When an O atom (bonded to 1 In, 1 Ga and 2 Zn at 1.94 to 2.15 Å) in amorphous InGaZnO₄ cooled from the melt at 3 K/ps (quenched sample no. 3, free of defects) is calculated with LAK on r²SCAN geometries (remark: such values missed their lab check; a learned potential made the glass), the electric quadrupole coupling constant C_Q of the O-17 nucleus is 2.73 MHz.